According to PBEsol on HSE06 geometries, an As-for-N substitution (As$_\text{N}$) in β-Si$_{3}$N$_{4}$ (charge +1, spin 1/2, on the N site with 3 Si at a mean 1.73 Å, about C3h symmetry, nucleus: N with 3 Si at 1.71 to 1.74 Å, 3.01 Å from the atom with the most spin, mean of 6 alike) (remark: this charge is never the stable one) has an a$_{iso}$(¹⁴N) of 2.07 MHz, a dipolar hyperfine coupling T of ¹⁴N (A∥ = A$_{iso}$ + 2T) of 0.80 MHz, a quadrupolar coupling constant C$_{Q}$ for nitrogen-14 of -2.02 MHz and a Voronoi spin population of the atom of 0.015 electrons.
At the PBEsol on HSE06 geometries level, a H interstitial defect (H$_\text{i}$) in wurtzite GaN [P6$_{3}$mc] (charge 0, spin 1/2, about C3v symmetry, nucleus: N with 4 Ga at 1.94 to 1.96 Å, 2.43 Å from the atom with the most spin, mean of 3 alike) (remark: this charge is never the stable one) shows an a$_{iso}$(¹⁴N) of 10.3 MHz, a dipolar hyperfine coupling T of ¹⁴N (A∥ = A$_{iso}$ + 2T) of 2.35 MHz, a quadrupolar coupling constant C$_{Q}$ for nitrogen-14 of -0.07 MHz and a Voronoi spin population of the atom of 0.044 electrons.
According to r²SCAN on HSE06 geometries, the vacancy–H complex (Va$_\text{N}$–H$_\text{i}$) in wurtzite AlN [P6$_{3}$mc] (charge +1, spin 1/2, about C1 symmetry, nucleus: N with 4 Al at 1.85 to 1.90 Å, 1.85 Å from the atom with the most spin, mean of 2 alike) (remark: this charge is never the stable one; in a test radical the isotropic part was over 25% off the all-electron value) has an a$_{iso}$(¹⁴N) of 15.6 MHz and a dipolar hyperfine coupling T of ¹⁴N (A∥ = A$_{iso}$ + 2T) of 2.01 MHz.